First-principles data

formula; symmetry; case; functional; remark; E_form [eV]
Y3Zr2N4; P-3m1; neutral Y vacancy (6-fold site), 36-atom cell, from the pure elements; HSE06; doubtful: it includes the strain energy of another functional's geometry; 4.37
MgYSc2O; P4/mmm; neutral interstitial Sc (Sc_i), 30-atom supercell, elemental reference states; LDA; doubtful: it includes the strain energy of another functional's geometry; 2.94
BaCaPd10; Pmmm; neutral Pd vacancy (V_Pd) (site 4 of 5), 24-atom supercell, elemental reference states; BLYP; doubtful: it includes the strain energy of another functional's geometry; 0.18
Rb4KI5; Immm; neutral interstitial K (K_i), 30-atom supercell, elemental reference states; r2SCAN+rVV10; doubtful: it includes the strain energy of another functional's geometry; 1.62
Ba4As2ClI; P2/m; neutral As interstitial, 32-atom cell, from the pure elements; LDA; doubtful: it includes the strain energy of another functional's geometry; 0.72
LiTaRuSi; F-43m; neutral antisite Si on the Ru sublattice (Si_Ru), 32-atom supercell, elemental reference states; TPSS; doubtful: it includes the strain energy of another functional's geometry; 4.95
Y2AuZn; P4/mmm; neutral antisite Au on the Zn sublattice (Au_Zn), 32-atom supercell, elemental reference states; r²SCAN; -; -1.05
Ba2ZrPdO6; Fm-3m; neutral O vacancy (V_O), 40-atom supercell, elemental reference states; vdW-DF2; doubtful: it includes the strain energy of another functional's geometry; 2.64
La2Ag4InGa3; P-4m2; neutral La vacancy (V_La), 30-atom supercell, elemental reference states; PET-OMat-S (machine-learned potential); -; 3.17
Y3Sc2Al3O12 garnet; -; neutral antisite Sc on the Y sublattice (Sc_Y), 80-atom supercell, elemental reference states; PBEsol; -; 0.98
Sc4Ag2ZnAl; R-3m; neutral Ag-on-Zn antisite, 32-atom cell, from the pure elements; SCAN+rVV10; doubtful: it includes the strain energy of another functional's geometry; 0.12
Mg2ScZn9; C2/m; neutral Mg vacancy (V_Mg), 36-atom supercell, elemental reference states; PBEsol; -; 1.41
PtNi5Al6; P4/mmm; neutral antisite Ni on the Pt sublattice (Ni_Pt), 48-atom supercell, elemental reference states; SevenNet-l3i5 (machine-learned potential); -; 0.83
Ba3Ga4Si2; C2/m; neutral Ga vacancy (V_Ga) (next to 1 Ga and 2 Si), 27-atom supercell, elemental reference states; r2SCAN+SOC; doubtful: it includes the strain energy of another functional's geometry; 1.87
Pt4InP; P4/mmm; neutral Pt vacancy (V_Pt), 24-atom supercell, elemental reference states; MACE-MPA-0 (machine-learned potential); -; 0.92
Cd6HgS5Se2; R3m; neutral S vacancy (V_S) (site 4 of 5), 42-atom supercell, elemental reference states; PBEsol; -; 2.79
LaCu7O12; Im-3; neutral interstitial O (O_i), 40-atom supercell, elemental reference states; MACE-MPA-0 (machine-learned potential); -; 1.98
Cs2TeI4; I4/mmm; neutral I vacancy (V_I), 28-atom supercell, elemental reference states; r2SCAN+D3(BJ)-ATM; doubtful: it includes the strain energy of another functional's geometry; 1.89
Mg2Zn2STe3; Pm; neutral Mg vacancy (V_Mg) (next to 4 Te), 32-atom supercell, elemental reference states; LDA; doubtful: it includes the strain energy of another functional's geometry; 3.48
LuAlSi; Cmcm; neutral Si vacancy (V_Si), 36-atom supercell, elemental reference states; HSE06; doubtful: it includes the strain energy of another functional's geometry; 1.50
Ru3CuAl4; Pmmm; neutral Cu vacancy (V_Cu), 32-atom supercell, elemental reference states; optPBE-vdW; doubtful: it includes the strain energy of another functional's geometry; 0.79
BaCaZn2Ga2; P-3m1; neutral Ba vacancy (V_Ba), 24-atom supercell, elemental reference states; r²SCAN; -; 2.95
Cd4Se3Te; Pm; neutral Se vacancy (V_Se) (site 3 of 3), 32-atom supercell, elemental reference states; r²SCAN; -; 3.05
Co3Ag2Cu3; Cm; neutral antisite Cu on the Co sublattice (Cu_Co) (next to 2 Ag, 4 Co and 6 Cu), 24-atom supercell, elemental reference states; MACE-MPA-0 (machine-learned potential); -; -0.19
In4Ga4Se5Te3; Pm; neutral antisite Ga on the In sublattice (Ga_In) (site 1 of 4), 32-atom supercell, elemental reference states; rVV10; -; -0.11
VPt14Ni; P4/mmm; neutral Pt vacancy (Vac_Pt) (site 2 of 5), 32-atom supercell, elemental reference states; MACE-MPA-0 (machine-learned potential); -; 0.71
SnSi3C2Ge2; Pm; neutral Si vacancy (V_Si) (site 3 of 6), 32-atom supercell, elemental reference states; r²SCAN; -; 0.90
MgCu2Zn4; I4/mmm; neutral Zn vacancy, 28-atom cell, from the pure elements; PBEsol; -; 0.52
magnesium oxalate; P2_1/c; neutral O vacancy (V_O) (3-fold site), 28-atom supercell, elemental reference states; PBEsol; -; 5.47
ZrW2MoS8; Cm; neutral W vacancy (V_W), 24-atom supercell, elemental reference states; r2SCAN+D3(BJ); -; 6.04
tellurium trioxide; P6_322; neutral O vacancy (V_O), 48-atom cell, O-rich growth conditions; MACE-MPA-0 (machine-learned potential); -; 1.26
Mn2CuGe; P4/mmm; neutral H in an interstitial position (H_i), 32-atom supercell, elemental reference states; PBEsol; -; -0.39